When dimethylamine adsorbed on an adsorbate-free Cu(100) surface (coverage 0.99 per nm², intact) is calculated with r²SCAN+rVV10, the shortest interfacial N-Cu bond, adsorbate N to substrate Cu is 2.10 Å and the largest adsorption-induced change in C-N bond length is 0.019 Å.